Simulation summary

Task: estimate the r2SCAN+rVV10 result for gallium(III) telluride (Ga2Te3) (P21/c, monoclinic).
Answer: exfoliation energy 14.8 meV Å⁻², E_exfoliation 68 meV per atom and monolayer ionization potential 4.86 eV